BaBiO2Br (I4mm), uniaxial strain ∥ [110]: +1% by DFT (PBEsol) => strain averaged over the two transverse directions -0.235 %
MnRh3B2C2 (P-6m2), +1.2% uniaxial strain along [0001] by DFT-LDA => strain averaged over the two transverse directions -0.506 %
CuMnSb (I-4m2), uniaxial strain ∥ [110]: -1% by DFT (PBE) => strain averaged over the two transverse directions 0.405 %
ordered Cd0.2Zn0.8S (R3m), uniaxial strain ∥ [0001]: +2.25% by DFT (PBEsol) => strain averaged over the two transverse directions -0.600 %
BaCuRuAs2 (I-4m2), uniaxial strain ∥ [001]: +2% by DFT (PBE) => strain averaged over the two transverse directions -0.677 %
CuBi (P6_3/mmc), uniaxial strain ∥ [1-100]: +3.6% by DFT (PBEsol) => strain averaged over the two transverse directions -1.176 %
KLaHf2O6 (I-42m), uniaxial strain ∥ [001]: +3% by DFT (PBEsol) => strain averaged over the two transverse directions -0.852 %
Mo2N (I41/amd), -1% uniaxial strain along [001] by DFT-LDA => strain averaged over the two transverse directions 0.284 %
MoNbN2 (P-6m2), uniaxial strain ∥ [0001]: -1.6% by DFT (PBE) => strain averaged over the two transverse directions 0.382 %
CoPd (P-6m2), uniaxial strain ∥ [0001]: +1.5% by DFT (PBEsol) => strain averaged over the two transverse directions -0.380 %
PtPd4 (R-3m), uniaxial strain ∥ [0001]: -1% by DFT (PBEsol) => strain averaged over the two transverse directions 0.338 %
NbWC (P3m1), uniaxial strain ∥ [11-20]: -0.5% by DFT (PBEsol) => strain averaged over the two transverse directions 0.122 %
Fe3CoB4 (Pm), uniaxial strain ∥ [001]: +2% by r2SCAN meta-GGA => strain averaged over the two transverse directions -0.554 %
BiSbS3 (R3m), uniaxial strain ∥ [1-100]: +1.5% by PBE+D3(BJ) => strain averaged over the two transverse directions -0.491 %
CoNiSi4 (I41/amd), -0.8% uniaxial strain along [110] by DFT (PBE) => strain averaged over the two transverse directions 0.238 %
ordered In0.5Ga0.5S (P-6m2), uniaxial strain ∥ [0001]: +3% by PBE+D3(BJ) => strain averaged over the two transverse directions -0.225 %